Simulation summary

cubic Y2O3, H–Hf defect pair (H_i–Hf_Y), charge -1, spin 1/2, on the Y site with 6 O at a mean 2.28 Å, about C1 symmetry, nucleus: Y with 6 O at 2.25 to 2.38 Å, 3.8 Å from the atom with the most spin | DD-PBE0 on HSE06 geometries (remark: hardly checked against measurements for such a metal; the orbital term is left out, and may be large; the isotropic part lacks core polarization) | ⁸⁹Y Fermi contact coupling a_iso: -32.2 MHz | A_dip(⁸⁹Y) (A∥ = A_iso + 2A_dip): -3.43 MHz